Calculated properties

A (1 0 0)-oriented surface of Cu2IrO3 (copper iridium oxide) [#12] (slab: large) was studied in DFT-r2SCAN, where its E_ads of H2O (r2SCAN) equals -1.23 eV, its E_ads of NH3 (r2SCAN) equals -1.88 eV and its E_ads(H2O) − E_ads(NH3) (r2SCAN) equals 0.65 eV.

A (0001)-oriented surface of Ir-Pt compound IrPt [#166] was studied in DFT-r2SCAN, where its E_ads of H2O (r2SCAN) equals -0.32 eV.

A (1 0 1)-oriented surface of CuAu-type NiPt (slab: large) was studied in DFT-r2SCAN, where its E_ads of H2O (r2SCAN) equals -0.55 eV, its E_ads of NH3 (r2SCAN) equals -0.92 eV and its E_ads(H2O) − E_ads(NH3) (r2SCAN) equals 0.36 eV.

Within DFT-r2SCAN, a (1 1 0)-oriented surface of Mo5As4 (molybdenum arsenide) [#87] (slab: large) is found to have an E_ads of H2O (r2SCAN) of -0.67 eV, an E_ads of NH3 (r2SCAN) of -1.03 eV and an E_ads(H2O) − E_ads(NH3) (r2SCAN) of 0.36 eV.

Within DFT-r2SCAN, a (0 0 1)-oriented surface of TaW3B4 (tantalum tungsten boride) [#25] (slab: large) is found to have an E_ads of H2O (r2SCAN) of -0.76 eV, an E_ads of NH3 (r2SCAN) of -1.23 eV and an E_ads(H2O) − E_ads(NH3) (r2SCAN) of 0.47 eV.

Within DFT-r2SCAN, a (0 0 1)-oriented surface of Mg-Pt-Ag compound Mg2Pt13Ag5 [#12] (slab: large) is found to have an E_ads of H2O (r2SCAN) of -0.37 eV, an E_ads of NH3 (r2SCAN) of -0.99 eV and an E_ads(H2O) − E_ads(NH3) (r2SCAN) of 0.61 eV.

A (0 0 1)-oriented surface of Ti11Ge4N18 [#12] was studied in DFT-r2SCAN, where its E_ads of H2O (r2SCAN) equals -0.30 eV.

Within DFT-r2SCAN, a (0001)-oriented surface of Ir-Cu compound IrCu [#166] (slab: large) is found to have an E_ads of H2O (r2SCAN) of -0.48 eV, an E_ads of NH3 (r2SCAN) of -0.91 eV and an E_ads(H2O) − E_ads(NH3) (r2SCAN) of 0.43 eV.